First-principles data

## MgSe₂Zn (112̄0) surface [P3m1], 4.1 Å film
DFT-HSE06 results
VBM depth below vacuum: 6.88 eV

## AlGaN₂ [P3m1], Mn_Al defect (site 1 of 2), 1 in 8
DFT-PBE results
a-axis lattice constant: 3.183 Å
lattice constant c: 10.29 Å
mean dopant–neighbour distance over the 4 closest atoms: 1.984 Å
relative change in volume per atom: 0.785 %